Calculated properties

At the DFT-r2SCAN level, the point defect Co_B in SrB2PtO6 (R-3) (1 in 8) (remark: doubtful: two programs disagree under PBEsol) shows a total magnetic moment per cell of 4 Bohr magnetons and a highest spin magnetic moment among all atomic sites of 2.826 Bohr magnetons.
According to DFT-r2SCAN, a neutral O vacancy in H6Cu3NiO6Cl2 (R-3m) (36-atom cell) has a total magnetic moment per cell of 8 Bohr magnetons and a highest spin magnetic moment among all atomic sites of 1.691 Bohr magnetons.
According to DFT-r2SCAN, the neutral point defect Va_As (site 4 of 5) in ordered Ga0.125Al0.875P0.375As0.625 (Pm) (32-atom cell) (remark: doubtful) has a total magnetic moment per cell of 1 Bohr magnetons.
At the PBEsol+SOC level, K substituting for La in MgLa2GeO6 (R-3) (1 in 6) shows a total magnetic moment per cell of 1.951 Bohr magnetons, a highest spin magnetic moment among all atomic sites of 0.297 Bohr magnetons and a largest single-atom μ_orb (magnitude) of 0.006 Bohr magnetons.
At the B3PW91 level, Au substituting for Ti in Ruddlesden–Popper Sr3Ti2O7 (I4/mmm) (1 in 8) (remark: doubtful) shows a total magnetic moment per cell of 0.500 Bohr magnetons and a highest spin magnetic moment among all atomic sites of 0.242 Bohr magnetons.
At the DFT-PBEsol level, the neutral point defect H_i in LaCrP2O8 (P-3) (36-atom cell) shows a total magnetic moment per cell of 10 Bohr magnetons and a highest spin magnetic moment among all atomic sites of 2.969 Bohr magnetons.
According to AM05, Sn substituting for As (site 1 of 2) in In2Al2PAs3 (Amm2) (1 in 12) (remark: doubtful) has a total magnetic moment per cell of 0.004 Bohr magnetons and a highest spin magnetic moment among all atomic sites of 0.001 Bohr magnetons.
At the DFT-PBEsol level, the point defect W_Sb in lithium thioantimonate (I-42m) (1 in 8) (remark: doubtful: the moment doesn't fit the electron count, so bands are partly filled on this k-mesh) shows a total magnetic moment per cell of 0.746 Bohr magnetons and a highest spin magnetic moment among all atomic sites of 0.277 Bohr magnetons.
According to DFT-r2SCAN, Br substituting for Te in stannite Cu2ZnSiTe4 (I-42m) (1 in 16) has a total magnetic moment per cell of 1 Bohr magnetons and a highest spin magnetic moment among all atomic sites of 0.304 Bohr magnetons.
At the DFT-r2SCAN level, Sb substituting for Si in wadsleyite (Mg2SiO4) (Imma) (1 in 4) shows a total magnetic moment per cell of 1 Bohr magnetons and a highest spin magnetic moment among all atomic sites of 0.214 Bohr magnetons.
At the N12 level, the point defect S_P (site 4 of 6) in beta-osmium tetraphosphide (1 in 36) shows a total magnetic moment per cell of 0.999 Bohr magnetons and a highest spin magnetic moment among all atomic sites of 0.233 Bohr magnetons.
At the DFT-r2SCAN level, the point defect P_Te (5-fold site) in Na2PtTe2 (Cmc21) (1 in 12) shows a total magnetic moment per cell of 1 Bohr magnetons and a highest spin magnetic moment among all atomic sites of 0.289 Bohr magnetons.